Simulation summary

1. manganese gallium sulfide, bismuth dopant on a manganese site in a sheet, on 1 of 4 sublattice sites: DFT (PBE) a-axis length 3.750 angstrom, geometric thickness (center to center of the outermost atoms) 9.679 angstrom, ⟨dNN⟩ (dopant site, 4-fold coordination) 2.669 angstrom, ΔA_atom/A_atom 0.951 %
2. NbWMoC3 in P3m1: DFT (PBE) near-Fermi-level density of states (DOS, window half-width ≈ 0.4 eV) 0.386 states/eV per atom
3. HfSSe in P3m1, sheet, thickness of 3 layers: HSE06@PBE (remark: doubtful) IP 6.06 eV
4. IrK4O4 in I4/m, (100) surface, slab thickness = 15.6 Å: MACE-MPA-0+D3(BJ) (machine-learned potential) surface formation energy 0.67 J/m2
5. Sb4SeSTe4 in Pm: PBE+SOC (remark: doubtful: it includes the strain energy of another functional's geometry) formation enthalpy -0.14 eV atom⁻¹
6. AsNb3 in Pm-3n, germanium dopant on an arsenic site, 12.5% Ge-doped: r2SCAN meta-GGA near-Fermi-level density of states (DOS, window half-width ≈ 0.4 eV) 0.727 states/eV per atom
7. 1T-hafnium(IV) selenide in P-3m1, sheet, thickness of 3 layers: r2SCAN+rVV10 IP 5.79 eV
8. BN in P-6m2, sheet, 1 layer: r2SCAN+rVV10 EA 0.87 eV [expt.: BN (cubic, F-43m): electron affinity = -0.3 eV]
9. CoNiSi4 in R-3m, gallium dopant on a silicon site (10-fold site), on 1 of 16 sublattice sites: DFT-LDA near-Fermi-level density of states (DOS, window half-width ≈ 0.4 eV) 0.218 states/eV per atom
10. Si4TiZr in Amm2, (010) surface, slab thickness = 7.2 Å: DFT (PBEsol) work function Φ 4.42 eV
11. CuF4In in C2/m: PET-MAD-S 1.6 (machine-learned potential) formation enthalpy -2.19 eV atom⁻¹
12. Ca2O8Pt3 in R-3m, neutral calcium vacancy, 26 atoms per supercell: PBE0 (remark: doubtful) cell spin magnetic moment 2 μ_B
13. Li2PdO2 in Immm, N substituting for O, 1 in 18: DFT (PBE) a-axis length 3.023 angstrom, lattice parameter b 3.801 angstrom, lattice parameter c 9.295 angstrom, ⟨dNN⟩ (dopant site, 6-fold coordination) 2.057 angstrom, atomic volume change ΔΩ/Ω0 0.480 %
14. SSe3Sn2 in P3m1: PBE+D3(BJ) calculated widest band gap in the vicinity of the Fermi level 0.601 eV, calculated E_gap (HOMO-LUMO) 0.601 eV
15. Ga3In3Se4Te2, sheet: DFT (PBEsol) electron band mass 0.17 mₑ
16. CdSe3Zn2 in P6_3mc, magnesium dopant on a zinc site (site 1 of 2), on 1 of 12 sublattice sites: HSE06@PBE calculated widest band gap in the vicinity of the Fermi level 1.851 eV, calculated E_gap (HOMO-LUMO) 1.851 eV